LDA gives a 2D slab of 1T-stannic selenide (3 layers) an EA of 5.6 eV. Measurements on SnSe2 (P-3m1) find an electron affinity of 5.18 eV (n-type).
r²SCAN predicts that hexagonal titanium aluminium carbide 312 (Ti3AlC2) in #194 has a density of states N(E) averaged over approximately E_F ± 0.4 eV of 0.297 states/eV per atom.
PBE predicts that the (10-10) surface plane of trigonal platinum diantimonide (PtSb2) in #164 (3.5 Å film) has a density of states N(E) averaged over approximately E_F ± 0.2 eV of 1.015 states/eV per atom.
HSE06@PBE predicts that the (010) surface plane of monoclinic LiSbSe2 in #11 (14.4 Å film) has an ionisation energy of 5.1 eV.
r2SCAN+rVV10 predicts that the Pb_In defect (next to 6 Te) in rhombohedral tetraindium tritelluride (In4Te3) in #166 (1 in 16) has a density of states N(E) averaged over approximately E_F ± 0.4 eV of 0.383 states/eV per atom.
vdW-DF-C09 gives a neutral Se vacancy in TlAlSSe in R3m (28-atom cell, from the pure elements) (remark: doubtful: it includes the strain energy of another functional's geometry) a defect formation enthalpy ΔH_f of 2.3 eV.
PET-OMAD-S (machine-learned potential) predicts that the (110) surface of beta-brass (CuZn) in Pm-3m (10.5 Å film) has a surface formation energy of 1.3 J m-2.
r²SCAN predicts that the neutral V_Cl defect (site 1 of 2) in rhombohedral Na5Cl4Br in #166 (30-atom cell) has a cell spin magnetic moment of 1 μ_B and a highest spin magnetic moment among all atomic sites of 0.021 μ_B.